RuAl(110) surface without adsorbates, recoil ejection of Al from the surface, kick along the outward normal to the Al atom, which has 6 Al-Ru and 4 Al-Al bonds to the surface and lies 0.01 Å below the highest atom, 1.00 nm² cell at 0 K, one trajectory after a recoil of 7.821 eV | r2SCAN molecular dynamics | E$_{kin}$,⊥ of the Al atom at 67.28 fs 1.68 eV | E$_{kin}$,⊥ of the Al atom at 80.96 fs 1.29 eV | E$_{kin}$,⊥ of the Al atom at 100.01 fs 0.93 eV
bare α-Al2O3(0001), recoil ejection of Al from the surface, kick along the outward normal to the Al atom, which has 6 Al-O bonds to the surface and lies 1.01 Å below the highest atom, 1.37 nm² cell at 0 K, one trajectory after a recoil of 25.2 eV | r2SCAN molecular dynamics | E$_{kin}$,⊥ of the Al atom at 89.08 fs 2.17 eV
AlN(10$\bar{1}$0) surface without adsorbates, recoil ejection of Al from the surface, kick along the outward normal to the Al atom, which has 3 Al-N bonds to the surface and lies 0.21 Å below the highest atom, 0.93 nm² cell at 0 K, one trajectory after a recoil of 13.92 eV | r2SCAN molecular dynamics | E$_{kin}$,⊥ of the Al atom at 5.49 fs 12.51 eV | E$_{kin}$,⊥ of the Al atom at 11.51 fs 9.61 eV | E$_{kin}$,⊥ of the Al atom at 17.22 fs 7.34 eV | E$_{kin}$,⊥ of the Al atom at 25.21 fs 5.48 eV | E$_{kin}$,⊥ of the Al atom at 34.24 fs 4.29 eV | E$_{kin}$,⊥ of the Al atom at 42.66 fs 3.34 eV